{"compound": "TiVO4", "space_group": "#20", "system": "(110) slab, 4.6 Å thick", "method": "DFT-PBEsol", "surface formation energy [J m⁻²]": 0.54}
{"compound": "BiAlTe3", "space_group": "#11", "system": "(010) slab, 16.6 Å thick", "method": "DFT-HSE06", "remark": "doubtful: it includes the strain energy of another functional's geometry", "surface formation energy [J m⁻²]": 0.13}
{"compound": "MgSn5Te6", "space_group": "#12", "system": "(010) slab, 13.2 Å thick", "method": "PET-OMAD-S (machine-learned potential)", "surface formation energy [J m⁻²]": 0.33}
{"compound": "Ir5InAl4", "space_group": "P4/mmm", "system": "(110) surface, 8.4 Å film", "method": "DFT-PBEsol", "surface formation energy [J m⁻²]": 2.16}
{"compound": "Ga2BAs2Sb", "space_group": "#44", "system": "(100) slab, 9.7 Å thick", "method": "DFT-HSE06", "surface formation energy [J m⁻²]": 0.71}
{"compound": "Sr2Pt2InSn3", "space_group": "Cm", "system": "(010) surface, 4.4 Å film", "method": "DFT-r2SCAN", "surface formation energy [J m⁻²]": 0.88}
{"compound": "ScV2B6", "space_group": "#191", "system": "(10-10) slab, 4.5 Å thick", "method": "HSEsol", "remark": "doubtful: it includes the strain energy of another functional's geometry", "surface formation energy [J m⁻²]": 4.59}
{"compound": "RbLi2AcBi2", "space_group": "#164", "system": "(11-20) slab, 4.9 Å thick", "method": "DFT-PBEsol", "surface formation energy [J m⁻²]": 0.51}
{"compound": "Ag2CdI4", "space_group": "I-42m", "system": "(101) surface, 17.0 Å film", "method": "DFT-PBEsol", "surface formation energy [J m⁻²]": 0.11}
{"compound": "Pd2AgSb", "space_group": "Fm-3m", "system": "(110) surface, 4.6 Å film", "method": "DFT (LDA)", "remark": "doubtful: it includes the strain energy of another functional's geometry", "surface formation energy [J m⁻²]": 1.07}
{"compound": "Pd7In3", "space_group": "C2/m", "system": "(110) surface, 7.8 Å film", "method": "DFT (LDA)", "remark": "doubtful: it includes the strain energy of another functional's geometry", "surface formation energy [J m⁻²]": 1.77}
{"compound": "HfNiSi", "space_group": "#166", "system": "(10-11) slab, 3.5 Å thick", "method": "DFT-HSE06", "remark": "doubtful: it includes the strain energy of another functional's geometry", "surface formation energy [J m⁻²]": 1.93}
{"compound": "Tl3Cd2I7", "space_group": "Pbam", "system": "(010) surface, 14.7 Å film", "method": "DFT-PBEsol", "surface formation energy [J m⁻²]": 0.10}
{"compound": "HfZrN2", "space_group": "C2/m", "system": "(010) surface, 7.9 Å film", "method": "r2SCAN+rVV10", "remark": "doubtful: it includes the strain energy of another functional's geometry", "surface formation energy [J m⁻²]": 2.94}
{"compound": "In4SbTe3", "space_group": "#139", "system": "(100) slab, 6.1 Å thick", "method": "r2SCAN+SOC", "remark": "doubtful: it includes the strain energy of another functional's geometry", "surface formation energy [J m⁻²]": 0.17}
{"compound": "LiAg3Cl4", "space_group": "#121", "system": "(100) slab, 11.6 Å thick", "method": "WC", "remark": "doubtful: it includes the strain energy of another functional's geometry", "surface formation energy [J m⁻²]": 0.31}
{"compound": "MgLa2N2", "space_group": "#139", "system": "(110) slab, 10.6 Å thick", "method": "DFT-HSE06", "remark": "doubtful: it includes the strain energy of another functional's geometry", "surface formation energy [J m⁻²]": 0.68}
{"compound": "alpha-Rb2Te", "space_group": "Pnma", "system": "(010) surface, 11.0 Å film", "method": "DFT-r2SCAN", "surface formation energy [J m⁻²]": 0.23}
{"compound": "KPrS2", "space_group": "#166", "system": "(11-20) slab, 4.1 Å thick", "method": "DFT-HSE06", "remark": "doubtful: it includes the strain energy of another functional's geometry", "surface formation energy [J m⁻²]": 0.24}
{"compound": "Ba4PI5", "space_group": "C2/m", "system": "(100) surface, 10.1 Å film", "method": "DFT (LDA)", "remark": "doubtful: it includes the strain energy of another functional's geometry", "surface formation energy [J m⁻²]": 0.12}
{"compound": "Sr2Ca2Bi2S", "space_group": "#139", "system": "(100) slab, 5.2 Å thick", "method": "DFT-PBEsol", "surface formation energy [J m⁻²]": 0.48}
{"compound": "Fr2NaFeCl6", "space_group": "#225", "system": "(110) slab, 11.0 Å thick", "method": "DFT-PBEsol", "surface formation energy [J m⁻²]": 0.21}
{"compound": "InGa3PSb3", "space_group": "#1", "system": "(010) slab, 4.3 Å thick", "method": "DFT-PBEsol", "surface formation energy [J m⁻²]": 0.42}
{"compound": "Mn3ReO6", "space_group": "#14", "system": "(010) slab, 10.5 Å thick", "method": "r2SCAN+rVV10", "remark": "not the ground state; doubtful: it includes the strain energy of another functional's geometry", "surface formation energy [J m⁻²]": 0.99}
{"compound": "IrNiO4", "space_group": "#109", "system": "(110) slab, 6.6 Å thick", "method": "DFT-PBEsol", "surface formation energy [J m⁻²]": 1.60}
{"compound": "pilsenite (Bi4Te3)", "system": "(11-20) slab, 4.5 Å thick", "method": "DFT-PBEsol", "surface formation energy [J m⁻²]": 0.34}
{"compound": "Zr2CoS4", "space_group": "Cm", "system": "(010) surface, 8.9 Å film", "method": "MACE-MPA-0 (machine-learned potential)", "surface formation energy [J m⁻²]": 0.86}
{"compound": "PbSnS2", "space_group": "#12", "system": "(010) slab, 6.2 Å thick", "method": "DFT (LDA)", "remark": "doubtful: it includes the strain energy of another functional's geometry", "surface formation energy [J m⁻²]": 0.62}
{"compound": "MgPbSSe", "space_group": "P-6m2", "system": "(11-20) surface, 8.0 Å film", "method": "DFT-r2SCAN", "surface formation energy [J m⁻²]": 0.25}
{"compound": "BaMnF4", "space_group": "#36", "system": "(010) slab, 7.5 Å thick", "method": "r2SCAN+rVV10", "remark": "not the ground state; doubtful: it includes the strain energy of another functional's geometry", "surface formation energy [J m⁻²]": 0.43}
{"compound": "Rb2WBr6", "space_group": "#225", "system": "(111) slab, 11.9 Å thick", "method": "PET-MAD-S 1.6 (machine-learned potential)", "surface formation energy [J m⁻²]": 0.09}
{"compound": "LaIrZn", "space_group": "#187", "system": "(11-20) slab, 6.5 Å thick", "method": "HSEsol", "remark": "doubtful: it includes the strain energy of another functional's geometry", "surface formation energy [J m⁻²]": 1.29}